With RPBE, we obtain for an N dangling bond (backed by two Ga and one Al) near the interface of Si3N4 on the polar faces of Al0.25Ga0.75N (0.8 Å into the Al0.25Ga0.75N from interface 2, the N face, (000-1), of Al0.25Ga0.75N against Si3N4, total charge 0, reaction: N• + H2 → N-H + H) (remark: one path at one site in one model; the released atom ends up bonded, not free; not checked against measurements) a reaction energy (final less initial state) of -0.61 eV.